| compound | space group | functional | result |
|---|---|---|---|
| V2Co9Ni | P4/mmm | DFT (r2SCAN) | colour CIELAB (L*) 84; colour CIELAB (a*) 3; colour CIELAB (b*) -1; colour CIELAB (C*) 3 |
| V6MnRu5 | Immm | DFT (r2SCAN) | magnetisation 0.27 T; spin polarisation at Fermi level 51 % |